Computed values

[r2SCAN+rVV10] Bi3O2NBr2 (Imm2, no. 44): magnetic moment per atom = 0.00 μB/atom
[r2SCANh] HfTaO4 (C2/m, no. 12): magnetic moment per atom = 0.00 μB/atom
[HSEsol] CsInSnCl6 (Pna2_1, no. 33): magnetic moment per atom = 0.00 μB/atom
[DFT (PBE)] Cs2Ni(CO3)2 (C2/m): magnetic moment per atom = 0.00 μB/atom
[r2SCAN+U] La2CoCrO6 (P2_1/c, no. 14): magnetic moment per atom = 0.30 μB/atom
[r2SCAN+U] Li4Fe3F12 (P312) (remark: the magnetic order is undecided): magnetic moment per atom = 0.00 μB/atom
[DFT (PBE)] calcium ferrite (Cc, no. 9): magnetic moment per atom = 0.00 μB/atom
[r2SCAN+D4] GeAsH3Br4 (P21): magnetic moment per atom = 0.00 μB/atom
[r2SCAN meta-GGA] Cu4TiSe4 (P-43m): magnetic moment per atom = 0.00 μB/atom
[r2SCAN+D3] Ba2MgTeO6 (Fm-3m, no. 225): magnetic moment per atom = 0.00 μB/atom
[r2SCAN+rVV10] Fr2TaOF5 (I4mm): magnetic moment per atom = 0.00 μB/atom
[r2SCAN+rVV10] AgAl2Te3I (Cm): magnetic moment per atom = 0.00 μB/atom
[r2SCAN meta-GGA] LiCaYF6 (P-6, no. 174): magnetic moment per atom = 0.00 μB/atom
[DFT (PBE)] zircon-type lutetium orthophosphate (I4_1/amd, no. 141): magnetic moment per atom = 0.00 μB/atom
[r2SCAN+rVV10] NaNi2BeAs (I4/mmm, no. 139): magnetic moment per atom = 0.00 μB/atom
[r2SCAN meta-GGA] SrMgAsF (P4/nmm): magnetic moment per atom = 0.00 μB/atom
[r2SCAN meta-GGA] calcium sulphate (P6_222, no. 180): magnetic moment per atom = 0.00 μB/atom
[r2SCAN+D4] GeS2OF6 (P1, no. 1): magnetic moment per atom = 0.00 μB/atom
[r2SCAN+rVV10] K4BaAs2 (Pnma, no. 62): magnetic moment per atom = 0.00 μB/atom
[r2SCAN meta-GGA] UAl2C2 (P-3m1, no. 164): magnetic moment per atom = 0.00 μB/atom
[r2SCAN meta-GGA] rubidium tetrafluoroborate (Pnma, no. 62): magnetic moment per atom = 0.00 μB/atom
[r2SCAN meta-GGA] Ti3VAlSiC2 (P3m1, no. 156): magnetic moment per atom = 0.00 μB/atom
[DFT (PBE)] CsMn2F6 (Fd-3m): magnetic moment per atom = 1.00 μB/atom
[r2SCAN+rVV10] CdAl3P3Se (P3m1, no. 156): magnetic moment per atom = 0.00 μB/atom